Calculated properties

compound & space group & case & theory & remark & result \\
\hline
AgInAsCl & P3m1 & - & MACE-MPA-0 (machine-learned potential) & - & ΔE_f -0.4 eV/atom \\
Tl2VCS & P-6m2, no. 187 & (11-20) facet, 5.2 Å thick film & PBEsol & - & surface energy 0.6 J m⁻² \\
NiCu & C2/m & (100) surface, 4.0 Å film & revPBE & - & total magnetic moment per atom 0.1 μB/atom \\
In6Te3Se2S & Cm, no. 8 & - & r2SCAN & doubtful: it includes the strain energy of another functional's geometry & ΔE_f -0.5 eV/atom \\